Calculated properties

ordered MoSSe0.5Te0.5 (space group P3m1, No. 156), As(Se) center, 1 of 4 replaced
functional: PET-OMat-S+D3(BJ) (machine-learned potential)
substitution energy: 1.18 eV

YAlO3 (space group Imma), Sc substituting for Y, 1 in 8
functional: AM05
remark: doubtful: it includes the strain energy of another functional's geometry
substitution energy: 0.80 eV

Au4Ge2K (space group I4/mcm, No. 140)
functional: WC
remark: doubtful
density of states within about 0.4 eV of the Fermi level: 0.319 states/eV per atom

CoAl4 (space group R-3m)
functional: SevenNet-l3i5 (machine-learned potential)
remark: without LO-TO splitting
highest zone-center phonon frequency: 366 cm-1